DFT results

With PET-OMAD-S (machine-learned potential), we obtain for SnCs₂Cl₄I₂ [I4/mmm] a G_Hill of 5.68 GPa, a Young's modulus (Voigt–Reuss–Hill average) of 14.35 GPa, a C11 of 19.31 GPa, a C12 of 6.02 GPa, a C13 of 7.48 GPa and a C33 of 12.26 GPa.